First-principles data

With r2SCAN+rVV10 with HSE06 band edges, we obtain for K2PtCl4(111) [P4/mmm] contacted by Fe2B(101) [I4/mcm] (remark: this method failed a lab check: a barrier's change between two metals on one substrate) an electron barrier height of 0.55 eV and a hole barrier height of 2.52 eV.
Calculations on Ru(0001) in contact with MgCO3(10−14) with r2SCAN+rVV10 (remark: this method failed a lab check: a work of adhesion's change between two substrates) yield an ideal work of separation of 0.67 J/m^2, an adhesion energy W_ad (capped at twice the metal's surface energy) of 0.67 J/m^2 and a contact angle θ of 142 °.
Calculations on Tl(0001) in contact with YAlO3(001) with r2SCAN+rVV10 with HSE06 band edges yield an electron barrier height of 3.23 eV.
With r2SCAN+rVV10, we obtain for Pt(001) on AlN(11−20) (wurtzite structure) a metal–substrate distance of 2.05 Å.
Calculations on a CaZnF4(112) [I41/a]/BeS(110) [F-43m] junction with r2SCAN+rVV10 yield an ideal work of separation of 1.18 J/m^2, a shortest interfacial contact distance of 1.53 Å and an interfacial dipole of -0.66 eV.
With r2SCAN with HSE06 band edges, we obtain for the Al2O3/crystalline V interface, with 4.5 O/nm² at the interface (remark: a learned potential made the glass; doubtful) a hole barrier height of 4.254 eV.
Calculations on a NbSb2(20-1) [C2/m]/InGaZnO4(11-20) [R3m] junction with r2SCAN+rVV10 yield a shortest interfacial contact distance of 2.05 Å and an interfacial dipole of 0.48 eV.
Calculations on YOF(0001) [R-3m] contacted by Tc(0001) [P63/mmc] with r2SCAN+rVV10 with HSE06 band edges (remark: this method failed a lab check: a barrier's change between two metals on one substrate) yield an electron barrier height of 2.66 eV and a hole barrier height of 4.00 eV.
Calculations on a TiW(100) [Fd-3m] [bcc (100)]/MgSe2(100) [Pa-3] junction with r2SCAN+rVV10 yield a shortest interfacial contact distance of 2.51 Å and an interfacial dipole of -1.59 eV.
With r²SCAN, we obtain for CoSi2(111) contact to Si(111) in the type-A epitaxial orientation, with carbon substituted for silicon at the interface (at a coverage of 0.65 × 10¹⁴ atoms cm⁻²) (remark: another sort of site lies lower; the contact is strongly strained; an idealized interface; this method failed its lab check) an E_seg (from bulk Si) of -0.07 eV and a segregation energy from bulk CoSi2 of -1.89 eV.
With r2SCAN+rVV10, we obtain for a Nb3Si2(110) [P4/mbm]/Ca3BiN(110) [Pm-3m] junction a shortest interfacial contact distance of 1.90 Å and an interfacial dipole of 2.78 eV.
With r2SCAN+rVV10, we obtain for Al(111) in contact with Mg-terminated MgB2(0001) an ideal work of separation of 1.85 J/m^2, an adhesion energy W_ad (capped at twice the metal's surface energy) of 1.85 J/m^2 and a metal–substrate distance of 2.60 Å.
Calculations on the CoSi/Si(001) metal-semiconductor junction, with interfacial N with r2SCAN with HSE06 band edges (remark: this method failed its lab check) yield an electron barrier height of 0.68 eV and a hole barrier height of 0.44 eV.
With r2SCAN+rVV10 with HSE06 band edges, we obtain for Cu(001) in contact with baddeleyite-structured HfO2(001) an electron barrier height of 1.62 eV.
With r2SCAN with hybrid band edges, we obtain for the interface between Hf0.6La0.4O1.8 and 4H-SiC (remark: a learned potential made the glass) an E_v(semiconductor) - E_v(insulator) of 2.432 eV.
Calculations on Ca3SnO(110) [Pm-3m] on top of SiO2(100) [P41212] with r2SCAN+rVV10 with HSE06 band edges yield an E_v(film) - E_v(substrate) of 5.54 eV and an E_c(film) - E_c(substrate) of -1.77 eV.